Calculated properties

Al3N2Sb (space group P3m1) by rev-vdW-DF2 -> density of states within about 0.2 eV of the Fermi level 0.196 states/eV per atom
BaSrPdGa (space group R3m), at 2 GPa by LDA -> density of states within about 0.2 eV of the Fermi level 0.988 states/eV per atom, mean Fermi velocity 3.209 10⁵ m/s